Simulation summary

1. bare Mo(110) surface, surface Mo atom (bonded to 10 Mo, and to 3 C of the adsorbate; 0.1 Å above the adsorbate-free surface's top heavy atom) beside intact adsorbed pyridine, at a coverage of 0.89/nm²: RPBE ΔSCF on r2SCAN+rVV10 geometries (remark: its lab check passed, but had no case like this) core-level Mo 3d5/2 binding energy (from the Fermi level, calibrated to one measured line) 227.76 eV, core-level Mo 3d5/2 binding-energy shift (relative to the substrate's own line) -0.14 eV